Simulation summary

crystal & symmetry & method & result \\
\hline
V$_{2}$Mg$_{2}$BaO$_{8}$ & I4$_{1}$/acd, No. 142 & DFT (r2SCAN) & rms displacement at 298 K (Ba, c) 0.098 Å; rms displacement at 298 K (Ba, perpendicular to c) 0.083 Å; rms displacement at 298 K (Mg, c) 0.072 Å; rms displacement at 298 K (Mg, perpendicular to c) 0.081 Å; rms displacement at 298 K (V, c) 0.069 Å; rms displacement at 298 K (V, perpendicular to c) 0.066 Å \\
CaSiTeO$_{6}$ & P312, No. 149 & DFT (r2SCAN) & rms displacement at 298 K (O, c) 0.080 Å; rms displacement at 298 K (O, perpendicular to c) 0.071 Å \\
V2Te2O7F2 & P-1 & r²SCAN+U+rVV10 & rms displacement at 298 K (V, a) 0.081 Å; rms displacement at 298 K (V, b) 0.108 Å; rms displacement at 298 K (V, c) 0.082 Å; rms displacement at 298 K (Te, a) 0.088 Å; rms displacement at 298 K (Te, b) 0.111 Å; rms displacement at 298 K (Te, c) 0.093 Å \\
IrY$_{2}$O$_{6}$ & P2$_{1}$/c, No. 14 & DFT (r2SCAN) & rms displacement at 298 K (O, a) 0.088 Å; rms displacement at 298 K (O, b) 0.086 Å; rms displacement at 298 K (O, c) 0.092 Å \\